DFT results

Hf2Zr2In (Cmmm) was studied in r²SCAN, where its average volume per atom equals 22.1 Å³/atom.